Calculated properties

Within r²SCAN, NbPdP8 [P-31c] is found to have a largest atomic moment of 0.43 μB, a magnetisation of 0.05 T, a size of the spin polarisation at Fermi level of 9 % and a lead of parallel spins over the best other order of 16 meV per magnetic atom.
CsAgH2 [I-42d] was studied in r²SCAN, where its energy of formation equals -0.1 eV per atom.
Within GGA-PBE, LiLa2DyS5 [Cmc21] is found to have an energy of formation of -2.0 eV per atom.
Within r²SCAN, Th4Ni3Ir [P21/m] (nonmagnetic calculation) is found to have an energy of formation of -0.6 eV per atom.